First-principles data

Crystal; System; Method; Remark; Result
an isolated pair of neutral Si and Pd atoms; lowest electronic state found, head-on collision, by centre-of-mass energy; scalar-relativistic Hartree-Fock; not checked against measurements; "distance of closest approach (at 1 eV) 1.776 Å; distance of closest approach (at 3 eV) 1.654 Å; distance of closest approach (at 10 eV) 1.458 Å; distance of closest approach (at 30 eV) 1.243 Å; distance of closest approach (at 100 eV) 1.001 Å; distance of closest approach (at 300 eV) 0.772 Å"
gas-phase dissociative electron attachment e⁻ + SiCl3(NEt2) → SiCl2(NEt2)⁻ + Cl; -; r2SCAN-D4//ωB97X-D3(BJ); not checked against measurements; thermochemical threshold energy at 0 K 2.54 eV